First-principles data

With r²SCAN, we obtain for β-Ga2O3 (C2/m) with Nb on 4.17% of the Ga sites (1.6×10²¹ cm⁻³) (periodic array of neutral dopants, site beside 6 O, at the undoped r2SCAN lattice, site symmetry m, no spin-orbit coupling) (remark: not checked against measurements; dopant states pin the Fermi level, so the carrier count is an estimate) a mean energy of the fourth-lowest majority-spin Nb d level in the conduction band (above the valence band edge) of 4.51 eV, a bottom of the fourth-lowest majority-spin Nb d level in the conduction band (above the valence band edge) of 4.44 eV, a top of the fourth-lowest majority-spin Nb d level in the conduction band (above the valence band edge) of 4.69 eV, a filling of the fourth-lowest majority-spin Nb d level in the conduction band of 0.0 % and a share on Nb of the fourth-lowest majority-spin Nb d level in the conduction band of 75 %.